Calculated properties

When the saddle point for B migration into the Al/Co-terminated (110) surface of CoAl (θ_B = 1.5 atoms/nm², between the lowest surface minimum and the lowest subsurface minimum at depth ≤ 2.15 Å) is calculated with rev-vdW-DF2, the height of B above the clean surface's top atoms is -0.32 Å, the distance from B to the nearest Co is 1.81 Å, the distance from B to the nearest Al is 2.08 Å and the Bader charge of B is -1.06 e.
When the recoil ejection of Ru from the surface of Ru(0001), with a quarter layer of O in hcp hollows (2×2) (single MD trajectory, 8.108 eV outward normal recoil of Ru (9 Ru-Ru surface bonds, depth 1.23 Å below the top atom), cell area 1.01 nm², 0 K) is calculated with r2SCAN molecular dynamics, the greatest force pulling the Ru back is 2.90 eV/Å, the rise of the Ru at the greatest force is 1.63 Å, the angle of its flight from the normal (as the Ru comes clear) is 2 degrees, the kinetic energy of its lateral motion (as the Ru comes clear) is 0.00 eV, the kinetic energy of the slab (as the Ru comes clear) is 0.20 eV and the largest displacement in the slab (as the Ru comes clear) is 0.08 Å.
We ran r2SCAN + defect scattering theory on N at a vacancy of Cu near Cu on Al's site in Cu$_{2}$Al$_{3}$ in No. 164 (replacing one 1a Al atom) (remark: not checked against measurements; may depend on the cell's size) and found that its residual resistivity in the dilute limit (averaged over directions) is 36.4 μΩ cm per at.%, its residual resistivity in the dilute limit (along a) is 32.3 μΩ cm per at.% and its residual resistivity in the dilute limit (along c) is 44.6 μΩ cm per at.%.
We ran harmonic transition-state theory on optB88-vdW//rev-vdW-DF2 on the reaction Rh(cyclo[CH2CH2CHCHCH2CHCHCH])(EtCp)* → Rh(EtCp)* + cyclo[CH2CH2CHCHCH2CHCHCH]* on Rh(111) (remark: the same calculation in rev-vdW-DF2 missed its lab check on barriers; an adsorbate's ring lies on the surface, and has nearly left its metal; DFT didn't follow the whole path) and found that its log10 of the forward rate constant in s⁻¹ (200 °C) is 1.8, its log10 of the forward rate constant in s⁻¹ (300 °C) is 3.8 and its log10 of the forward rate constant in s⁻¹ (400 °C) is 5.1.
We ran PBE0-D3(BJ)/SMD//B3LYP-D4 on Ge–H cleavage of GeH(GeH$_{3}$)$_{2}$-H by NH$_{2}$O⁻ (germanium cluster model, aqueous) (extra explicit waters: 3, etchant: 1 M, mechanism: associative) (remark: this method missed its lab check; ωB97M-V's barriers for Ge and SiGe are far above those from measured etch rates) and found that its Gibbs energy barrier at 25 °C (largest rise from the reactants or any minimum reached first) is 117.6 kJ/mol and its log10 of the Eyring rate per bond in s⁻¹ (25 °C, 1 mol/L of etchant) is -7.8.
When the first intermediate in the aqueous cleavage of the Si-O bond of Si(OH)3-OSi(CH3)3 (a cluster model of a silylated oxide or low-k film) by water (helped by H3PO4) (3 further explicit waters, etchant at 1 mol/L, associative path; at this point: adduct) is calculated with B3LYP-D4/C-PCM, the Si-O distance (bond to the leaving group) is 1.662 Å.
We ran r2SCAN+rVV10 on the etch step (*C)2(*CF)CF + HF(g) → (*C)(*CF)CF2 + *CH (HF breaking the C-C back bond) on (2×1)-reconstructed diamond(100) surface, each dimer carbon bonded to a single F (1.01 nm² supercell) and found that its zero-point correction to the activation barrier (from the adsorbed state) is -0.07 eV, its zero-point correction to the transition-state energy (relative to the separated reactants) is -0.04 eV, its zero-point correction to the adsorption energy before reaction is 0.03 eV and its zero-point correction to the reaction energy (from the separated reactants to the product) is 0.18 eV.
When gaseous BH2(NHtBu) (name: (tert-butylamino)borane) is calculated with G0W0@ωB97X-D3(BJ)//ωB97X-D3(BJ) (remark: not checked against measurements), the binding energy of occupied level 14 (counted from the highest, with levels of like energy grouped) is 22.6 eV, the binding energy of occupied level 15 (counted from the highest, with levels of like energy grouped) is 24.7 eV and the binding energy of occupied level 16 (counted from the highest, with levels of like energy grouped) is 28.1 eV.
When Sn$_\text{i}$ diffusion in tungsten disilicide in No. 139 is calculated with PBEsol on r2SCAN geometries (remark: not checked against measurements), the migration barrier (within the (001) plane) is 2.72 eV.
When a C atom (in C2H5Zn; bonded to 2 H, C and Zn) of reacted ZnEt2 (split into C2H5Zn (on Ge) and C2H5 (on Si)) on clean Si$_{0.5}$Ge$_{0.5}$(100)-p(2×2) with buckled dimers (0.82 nm⁻² coverage) is calculated with PBEsol ΔSCF on r2SCAN+rVV10 geometries (remark: not checked against measurements; one random arrangement of the alloy; other products may be lower), the core-level C 1s binding-energy shift (relative to C bonded to 2 H, C and Zn in gaseous ZnEt2) is -0.74 eV.
We ran DD-r2SCAN on a sodium-for-indium substitution in indium(III) phosphide (total magnetic moment 0 μB for q = 0 and 1 μB for q = -1) (remark: the spin is unsure; one vibration describes it poorly; such values missed their lab check) and found that its effective phonon energy (charge 0, along the 0/-1 configuration coordinate) is 30 meV and its effective phonon energy (charge -1, along the 0/-1 configuration coordinate) is 24 meV.
We ran rev-vdW-DF2 on solid Fe(C15H19)2 (C15H19 has SMILES CC(C)c1c[c-](C(C)C)c2ccccc12) (molecular crystal in the P21/c structure, primitive cell of 4 formula units) and found that its density is 1.293 g/cm³ and its lattice constant along the unique axis is 9.709 Å.
We ran DFT-HSE06 on interstitial O near the interface of Al2O3 on GaN(0001) (5.4 Å into the GaN from interface 2, the N face, (000-1), of GaN against Al2O3, bonded to 4 Ga at charge +2, bonded to 2 Ga + 1 N at charge 0) (remark: one site in one model) and found that its net spin moment (charge state 0) is 0.00 μB, its length of the O atom's shortest bond, to N (charge state 0) is 1.433 Å and its intrinsic atomic orbital (IAO) charge of the O atom (charge state 0) is -0.52 e.
When the reaction O-AlMeCl* + N2O → O-AlCl(OMe)* + N2 (oxidant's insertion; following O-H* + AlMe2Cl → O-AlMeCl* + CH4; the grafted Al is bonded to one O and two OH of the surface) on hydroxylated α-Al2O3(0001), with 15.3 bridging OH per nm² (1.37 nm² cell) is calculated with transition-state theory on rev-vdW-DF2//r2SCAN+rVV10 (remark: not checked against measurements), the log10 of the rate constant of crossing the barrier in s⁻¹ (from the adsorbed state, 300 °C) is -1.0 and the log10 of the rate constant of crossing the barrier in s⁻¹ (from the adsorbed state, 400 °C) is 0.9.
When a Se atom (in C5H14OSbSeSi; bonded to Si and Sb) of the adsorbed product of the step O-Sb(OEt)2* + Se(SiMe3)2 → O-Sb(OEt)(Se(SiMe3))* + SiMe3(OEt) (earlier: Sb(OEt)3 binds at O-H and loses OEt as EtOH) on (101) surface of α-cristobalite SiO$_{2}$ with a single-silanol density of 4.9 nm⁻² (0.61 nm⁻² coverage) is calculated with PBEsol ΔSCF on r2SCAN+rVV10 geometries (remark: its lab check passed, but had no case like this; its calibration, in a metal, may not carry over; the product may have lower forms; less sure, as electrons probably drifted into a level that the hole pulls down), the core-level Se 3d5/2 binding energy (from the vacuum level of the adsorbate-free surface, calibrated to one measured line) is 59.67 eV.
We ran DFT-r2SCAN on an O atom (bonded to 3 In; 2.79 Å from the defect) at interstitial H (charge +1; as a hydroxyl; nearest metals In at 2.5 Å, In at 2.6 Å, In at 2.7 Å, In at 2.8 Å and In at 3.0 Å) in In$_{2}$O$_{3}$ (amorphous) (remark: not checked against measurements; a learned potential made the glass; without the cell's charged background, about 0.2 eV higher per unit of positive charge; with the core hole its sign may differ) and found that its initial-state O 1s binding-energy shift (relative to its element's mean in the defect-free film) is -0.07 eV and its initial-state O 1s binding-energy shift (relative to the same atom without the defect) is 0.01 eV.
We ran r2SCAN+rVV10 on rescaled rev-vdW-DF2 geometries on subsurface interstitial N under the Ni/Si-terminated NiSi(010) surface (axes b < a < c, 1.7 N atoms/nm², most stable site up to 2.15 Å deep) (remark: the same calculation in rev-vdW-DF2 missed its lab check on pure metals; a host atom moved far off its site; metastable, as a structure with a displaced host atom lies lower) and found that its absorption energy (N taken from gaseous NH3 minus 3/2 H2, negative if exothermic) is 2.05 eV and its energy relative to N on the surface is 2.29 eV.
When a Ga atom (neighbours O at 1.77, 1.84, 1.89 and 1.93 Å; nearest metal Ga at 3.11 Å; 2.41 Å from the defect) at interstitial H (charge +1; as a hydroxyl; nearest metals Ga at 2.4 Å, Ga at 2.5 Å, Ga at 2.7 Å, Ga at 3.0 Å and Ga at 3.5 Å) in Ga$_{2}$O$_{3}$ (amorphous) is calculated with LAK on r2SCAN geometries (remark: such values missed their lab check; a learned potential made the glass; includes a lasting rearrangement of the glass), the quadrupole coupling C_Q of ⁷¹Ga is -24.2 MHz and the field-gradient asymmetry η is 0.77.
When a surface C atom (bonded to 3 Si, and to Hf of the adsorbate; level with the adsorbate-free surface's top heavy atom) beside intact adsorbed Hf(NMe2)4 on bare 4H-SiC(11$\bar{2}$0) (0.93 nm⁻² coverage) is calculated with r2SCAN+rVV10 (remark: partly dissociated, with a bond stretched by over 18%), the shortest bond length C-Si is 1.82 Å, the longest bond length C-Si is 1.90 Å and the bond length C-Hf (to the adsorbate) is 2.18 Å.
When a Ga atom (neighbours O at 1.83, 1.83, 1.87 and 1.90 Å; nearest metal Ga at 3.10 Å) in amorphous mixed oxide of indium, gallium and zinc in the atomic proportions 1:2:1 (pristine, quenched model 5) is calculated with LAK ΔSCF on r2SCAN geometries (remark: not checked against measurements; a learned potential made the glass), the core-level Ga 2p binding-energy shift (relative to its element's mean in the defect-free film) is 0.20 eV.
We ran HISS on a chromium-for-hafnium substitution in HZO in No. 7 (total magnetic moment 2 μB for q = 0 and 3 μB for q = -1) (remark: such values missed their lab check) and found that its emission width at 0 K (electron capture at charge 0) is 0.66 eV.
We ran DD-PBE0 on fluorine incorporated in place of oxygen in an amorphous oxide of In, Ga and Zn in the atomic ratio 3:1:1 (3-fold O site, pre-defect bonds to In of 2.06/2.06/2.17 Å) (remark: a learned potential made the glass; not checked against measurements; one site in one model; one of its charges may have a lower form; it settled at another place or with other bonds; includes a lasting rearrangement of the glass) and found that its transition level below conduction band (+1/-1) is -0.25 eV.
We ran ωB97X-D3(BJ) on gaseous Y(NH2)(OEt)2⁻ (doublet, anion of: amidodiethoxoyttrium) and found that its Hirshfeld charge on the Y atom is 0.20 e, its Hirshfeld charge on the amido ligand is -0.37 e, its Hirshfeld charge on each ethoxo ligand is -0.41 e, its Hirshfeld spin population on the Y atom is 0.93, its Hirshfeld spin population on the amido ligand is 0.02 and its Hirshfeld spin population on each ethoxo ligand is 0.02.
When an extra Cr atom in hydrogenated amorphous silicon carbonitride (SiCN:H) with 39% H (charge +1, mean over cells' lowest sites) is calculated with DFT-r2SCAN (remark: the glass is a bond-switching model), the Bader charge of Cr is 0.86 e and the net spin moment is 5 μB.